Simulation summary

When VMnF₆ (vanadium manganese fluoride) (R3̄, rhombohedral) is calculated with r²SCAN (remark: not the ground state), the mass per unit volume is 3.476 g/cm3, the mean nearest-neighbour distance is 1.879 Å, the lattice parameter a is 5.145 Å, the c is 13.74 Å and the average Mn-site bond length (6 nearest neighbors) is 2.083 Å.